Computed values

non-crystalline ZrO$_2$-SiO$_2$-HfO$_2$-La$_2$O$_3$ (27.2 mol% SiO$_2$, 17.8 mol% HfO$_2$ and 4.7 mol% La$_2$O$_3$, balance ZrO$_2$) was studied in r2SCAN (remark: a learned potential made the glass), where its static k value equals 15.853. Sodium incorporated on the zirconium site in non-crystalline Zr$_{0.3333}$O$_{0.6667}$ was studied in HSE06 (remark: this method missed its lab check; a learned potential made the glass), where its site-to-site standard deviation of the vertical transition level (-2 → -3) relative to the valence band maximum equals 0.29 eV. amorphous Sn67Zr20Ga8W5 oxide was studied in r2SCAN (remark: a learned potential made the glass), where its static k value equals 16.731. Within r2SCAN+rVV10, non-crystalline Sb$_{15}$Se$_{75}$Te$_{10}$ (remark: a learned potential made the glass) is found to have a harmonic specific heat at 100 K of 0.211 kJ/(kg K), a harmonic specific heat at 150 K of 0.241 kJ/(kg K), a harmonic specific heat at 200 K of 0.255 kJ/(kg K), a harmonic specific heat at 250 K of 0.262 kJ/(kg K), a harmonic specific heat at 300 K of 0.266 kJ/(kg K) and a harmonic specific heat at 400 K of 0.270 kJ/(kg K).